First-principles data

* Bi1 Sc1 Se2 Te1, 2D sheet, bilayer, one layer rotated by 180°, Te directly above Bi: PET-OMAD-S+D3(BJ) (machine-learned potential) bilayer binding energy 0.679 J/m²
* B4 Co1 Fe1 Pd2 (Pm, monoclinic): DFT-LDA N(E) within ~0.4 eV of EF 0.327 states/eV per atom
* As1 Mo2 O1 P1 (P2/m, monoclinic), m/n superlattice, m = 1, n = 1: DFT (PBEsol) volume 16.9 A^3/atom
* Al1 Cu2 O4 Sc1 (P-6m2, hexagonal), m/n superlattice, m = 2, n = 2: MACE-MPA-0 (machine-learned potential) formation energy per atom -2.29 eV atom⁻¹
* molybdenum(IV) telluride, 2D sheet, 180°-twisted bilayer with Te in the hollow position: DFT (PBE) calculated VBM–CBM gap 1.10 eV
* Hf1 S1 Se2 Te1 Ti1 (P3m1, trigonal), m/n superlattice, m = 1, n = 1: r2SCAN+D3(BJ) mass per unit volume 6.218 g/cm³, ⟨dNN⟩ 2.596 Å, unit cell dimension a 3.666 Å, lattice constant c 12.48 Å, mean nearest-neighbour (NN) distance of tellurium for a coordination number of 3 2.787 Å, mean nearest-neighbour (NN) distance of sulfur for a coordination number of 3 2.532 Å
* As2 Ge2 P2 Pb1 Sn1 (Cm, monoclinic), m/n superlattice, m = 1, n = 1: PET-OMat-S (machine-learned potential) formation energy per atom 0.08 eV atom⁻¹
* Ge2 Pd1 Pt3 Si2 (Pm, monoclinic), m/n superlattice, m = 1, n = 1: DFT (PBE) N(E) within ~0.4 eV of EF 0.259 states/eV per atom
* Ga1 In1 Se1 Te1, 2D sheet, parallel-stacked bilayer, Se on top of Te: HSE06@PBE (remark: doubtful) conduction band minimum below the vacuum level 3.44 eV
* Al1 As1 B1 Sb1 (Pc, monoclinic), m/n superlattice, m = 2, n = 2: DFT (PBEsol) mean nearest-neighbour (NN) distance of antimony for a coordination number of 4 2.470 Å, mean nearest-neighbour (NN) distance of arsenic for a coordination number of 4 2.291 Å
* S1 Se3 W2 (P3m1, trigonal): r2SCAN+rVV10 conduction-band effective mass 0.46 m_e
* stannic selenide, 2D sheet: PBE+D3(BJ) formation energy per atom -0.27 eV atom⁻¹
* InGaTe2, sheet: r2SCAN+D3(BJ) (remark: doubtful) ionisation energy 5.51 eV
* Al1 I1 Li1 P1 (P6₃mc, hexagonal): DFT (PBEsol) N(E) within ~0.4 eV of EF 0.236 states/eV per atom
* Ge3 Se2 Sn1 Te2 (Pm, monoclinic): rev-vdW-DF2 volume 27.1 A^3/atom
* Cu3 Sn1 (P6₃/mmc, hexagonal): DFT (PBE) mass per unit volume 8.763 g/cm³, ⟨dNN⟩ 2.650 Å, unit cell dimension a 5.611 Å, lattice constant c 4.300 Å, mean nearest-neighbour (NN) distance of copper for a coordination number of 12 2.739 Å [lab value: Cu3 Sn1 (phase not stated): density = 8.9 g/cm³ (298 K)]
* Al1 N3 Y2 (P-3m1, trigonal): DFT (PBE) formation energy per atom -1.36 eV atom⁻¹
* Gd1 Ge2 La1 Sn2 (I-4m2, tetragonal), m/n superlattice, m = 1, n = 1: LDA+U net spin moment 1.20 μB per atom
* lead monoselenide, 2D sheet, 180°-twisted bilayer with Pb in the hollow position: HSE06@PBE (remark: doubtful) conduction band minimum below the vacuum level 5.50 eV
* Li1 Sc1 Se2 (P-6m2, hexagonal): DFT (PBE) calculated VBM–CBM gap 0.66 eV
* lithium aluminum disulfide (P3m1, trigonal): SevenNet-l3i5 (machine-learned potential) bulk modulus B 38 GPa
* BaCdAsF (P4/nmm): PET-MAD-S 1.6 (machine-learned potential) formation energy per atom -2.11 eV atom⁻¹
* Cr1 F2 Mn1 N2 (Cmmm, orthorhombic), m/n superlattice, m = 1, n = 1: HSE06 hybrid DFT maximum spin magnetic moment on a single atom 3.659 Bohr magnetons
* Pd1 Ru1 (R-3m, rhombohedral), m/n superlattice, m = 1, n = 1: r2SCAN meta-GGA out-of-plane (c-axis) ρλ product 4.530 10⁻¹⁶ Ω m²